{"formula": "Zn2SeO", "sg": "Cmmm", "xc": "RPBE", "remark": "doubtful: it includes the strain energy of another functional's geometry", "energy of mixing from ZnO and ZnSe in the P42/mnm structure [meV/atom]": 79.44}